{"formula": "Hf3TiN4", "sg": "Cmmm", "case": "+2% biaxial strain in the (100) plane", "xc": "DFT (PBE)", "volume per atom [A^3/atom]": 12}
{"formula": "tungsten carbide WC", "sg": "Fm-3m", "xc": "DFT (PBE)", "density of states N(E) averaged over approximately E_F ± 0.2 eV [states/eV per atom]": 0.537}
{"formula": "titanium telluride TiTe2", "case": "two-dimensional (2D) nanosheet", "xc": "r2SCAN meta-GGA", "electron work function [eV]": 4.9}
{"formula": "LiAlPBr", "sg": "P63mc", "xc": "DFT (PBEsol)", "crystallographic density D_x [g/cm³]": 2.514, "mean nearest-neighbour distance [Å]": 2.364, "a-axis length [Å]": 4.169, "length of lattice vector c [Å]": 12.71, "average Br-site bond length (4 nearest neighbors) [Å]": 2.787}
{"formula": "gallium aluminum oxide GaAlO3", "sg": "R-3", "case": "+0.8% biaxial strain in the (0001) plane", "xc": "DFT (PBE)", "volume per atom [A^3/atom]": 10}
{"formula": "mu-Nb7Co6", "case": "-0.5% uniaxial strain along [0001]", "xc": "DFT (PBEsol)", "density of states N(E) averaged over approximately E_F ± 0.4 eV [states/eV per atom]": 1.054, "energy difference ΔE with respect to the unstrained lattice [meV per atom]": 0.327, "uniaxial tensile stress (negative in compression) [GPa]": -1.482}
{"formula": "barium lead tantalum oxide Ba3PbTa2O9", "sg": "P63/mmc", "xc": "r2SCAN meta-GGA", "crystallographic density D_x [g/cm³]": 7.377, "mean nearest-neighbour distance [Å]": 2.168, "a-axis length [Å]": 6.015, "length of lattice vector c [Å]": 16.16, "average Pb-site bond length (6 nearest neighbors) [Å]": 2.471}
{"formula": "Fe2RhNi", "sg": "P4/mmm", "case": "-1.5% uniaxial strain along [001]", "xc": "DFT (PBE)", "density of states N(E) averaged over approximately E_F ± 0.2 eV [states/eV per atom]": 0.995, "spin polarization near the Fermi level [%]": -72.78, "maximum site-projected spin moment [μB]": 3.156, "energy difference ΔE with respect to the unstrained lattice [meV per atom]": 1.836, "uniaxial tensile stress (negative in compression) [GPa]": -3.115}